First-principles data

Cd1 Cr4 Mg1 Se8 (#216) / r²SCAN / average Bader volume of Mg: 7.0 Å3 / average Bader volume of Cd: 21.6 Å3 / average Bader volume of Cr: 10.9 Å3 / average Bader volume of Se: 29.9 Å3
Fe6 Ge5 (#12) / r²SCAN / average Bader volume of Fe: 11.2 Å3 / average Bader volume of Ge: 15.5 Å3
C14H14MnN10 (#14) / r2SCAN+rVV10 / average Bader volume of Mn: 9.8 Å3 / average Bader volume of C: 9.9 Å3 / average Bader volume of N: 13.9 Å3 / average Bader volume of H: 6.4 Å3
Br2 Cl4 Rb2 Te1 (#87) / r2SCAN+rVV10 / average Bader volume of Rb: 28.5 Å3 / average Bader volume of Te: 17.6 Å3 / average Bader volume of Br: 37.3 Å3 / average Bader volume of Cl: 32.2 Å3
Ag5 Cu3 H1 O16 P4 (#15) / r2SCAN+U / average Bader volume of Ag: 18.1 Å3 / average Bader volume of Cu: 10.2 Å3 / average Bader volume of H: 1.0 Å3 / average Bader volume of P: 2.8 Å3 / average Bader volume of O: 13.2 Å3
In2 Pt3 Sr1 (#191) / r²SCAN / average Bader volume of Sr: 19.1 Å3 / average Bader volume of Pt: 24.1 Å3 / average Bader volume of In: 17.1 Å3
LaAuO2 (P63/mmc) / r²SCAN / average Bader volume of La: 19.4 Å3 / average Bader volume of Au: 30.1 Å3 / average Bader volume of O: 14.0 Å3
Bi2 Mo1 O8 Pa1 (#65) / r²SCAN / average Bader volume of Bi: 17.7 Å3 / average Bader volume of Pa: 16.3 Å3 / average Bader volume of Mo: 10.3 Å3 / average Bader volume of O: 15.0 Å3
As1 Cu2 S4 (#121) / r²SCAN / average Bader volume of Cu: 13.2 Å3 / average Bader volume of As: 14.7 Å3 / average Bader volume of S: 24.7 Å3
Ga3 Mg1 Rh4 Y2 (#115) / r²SCAN / average Bader volume of Y: 15.9 Å3 / average Bader volume of Mg: 6.0 Å3 / average Bader volume of Rh: 23.9 Å3 / average Bader volume of Ga: 15.7 Å3
MnInF3 (Pm-3m) / r2SCAN+U / average Bader volume of Mn: 9.6 Å3 / average Bader volume of In: 24.9 Å3 / average Bader volume of F: 13.9 Å3
Cu1 La1 Mn1 P2 (#119) / r²SCAN / average Bader volume of La: 21.7 Å3 / average Bader volume of Mn: 11.6 Å3 / average Bader volume of Cu: 12.7 Å3 / average Bader volume of P: 21.9 Å3
Au5 Pd6 V1 (#65) / r²SCAN / average Bader volume of V: 10.2 Å3 / average Bader volume of Pd: 15.5 Å3 / average Bader volume of Au: 17.5 Å3
La3 S1 Te2 (#164) / r2SCAN+rVV10 / average Bader volume of La: 24.2 Å3 / average Bader volume of Te: 41.4 Å3 / average Bader volume of S: 29.1 Å3
Ba2 In1 Pt1 (#8) / r2SCAN+rVV10 / average Bader volume of Ba: 46.5 Å3 / average Bader volume of Pt: 34.9 Å3 / average Bader volume of In: 34.9 Å3
C13H22B2N2Zn (P-1) / r2SCAN+rVV10 / average Bader volume of N: 13.8 Å3 / average Bader volume of H: 7.7 Å3 / average Bader volume of Zn: 11.2 Å3 / average Bader volume of B: 3.8 Å3 / average Bader volume of C: 9.9 Å3
C11H13NO3S (#2) / r2SCAN+rVV10 / average Bader volume of C: 9.5 Å3 / average Bader volume of H: 6.1 Å3 / average Bader volume of O: 18.3 Å3 / average Bader volume of N: 11.2 Å3 / average Bader volume of S: 5.6 Å3
Mo1 Rh2 Zn1 (#123) / r²SCAN / average Bader volume of Mo: 13.1 Å3 / average Bader volume of Rh: 15.9 Å3 / average Bader volume of Zn: 10.9 Å3
Sr5MgAg2 (I4/mcm) / r²SCAN / average Bader volume of Sr: 27.9 Å3 / average Bader volume of Mg: 74.8 Å3 / average Bader volume of Ag: 46.4 Å3
Li1 Sb1 Sn2 Te4 (#10) / r2SCAN+rVV10 / average Bader volume of Li: 4.2 Å3 / average Bader volume of Sn: 25.0 Å3 / average Bader volume of Sb: 26.1 Å3 / average Bader volume of Te: 39.2 Å3
In1 Pd2 Sr1 (#51) / r²SCAN / average Bader volume of Sr: 19.3 Å3 / average Bader volume of Pd: 21.1 Å3 / average Bader volume of In: 29.4 Å3
Mg5 Pt2 (#72) / r²SCAN / average Bader volume of Mg: 6.7 Å3 / average Bader volume of Pt: 46.9 Å3
Ni2 Sn2 Y1 (#129) / r²SCAN / average Bader volume of Y: 16.6 Å3 / average Bader volume of Ni: 16.7 Å3 / average Bader volume of Sn: 22.7 Å3
C15H15Hf (P63/m) / r2SCAN+rVV10 / average Bader volume of Hf: 17.2 Å3 / average Bader volume of C: 10.7 Å3 / average Bader volume of H: 5.9 Å3
Na3 Np2 Pu1 Se6 (#12) / r2SCAN+rVV10 / average Bader volume of Na: 9.6 Å3 / average Bader volume of Np: 22.0 Å3 / average Bader volume of Pu: 21.6 Å3 / average Bader volume of Se: 37.2 Å3
calcium metatantalate (#12) / r²SCAN / average Bader volume of Ca: 12.3 Å3 / average Bader volume of Ta: 9.6 Å3 / average Bader volume of O: 15.4 Å3
Cr1 Nd2 O6 Sc1 (#14) / r2SCAN+U / average Bader volume of Nd: 16.0 Å3 / average Bader volume of Sc: 7.9 Å3 / average Bader volume of Cr: 7.5 Å3 / average Bader volume of O: 12.5 Å3
Mn3 O12 P3 Pb1 (#74) / r2SCAN+U / average Bader volume of Pb: 22.7 Å3 / average Bader volume of Mn: 9.4 Å3 / average Bader volume of P: 2.8 Å3 / average Bader volume of O: 14.7 Å3
P1 S4 Sr6 (#63) / r2SCAN+rVV10 / average Bader volume of Sr: 20.6 Å3 / average Bader volume of P: 46.9 Å3 / average Bader volume of S: 35.6 Å3
Ca1 Sc1 Y2 (#123) / r²SCAN / average Bader volume of Ca: 21.2 Å3 / average Bader volume of Y: 38.9 Å3 / average Bader volume of Sc: 35.7 Å3
In1 Pt2 Y2 (#65) / r²SCAN / average Bader volume of Y: 15.7 Å3 / average Bader volume of Pt: 25.7 Å3 / average Bader volume of In: 30.9 Å3
Fe4 Pd4 Rh1 (#139) / r²SCAN / average Bader volume of Fe: 11.5 Å3 / average Bader volume of Rh: 15.7 Å3 / average Bader volume of Pd: 15.7 Å3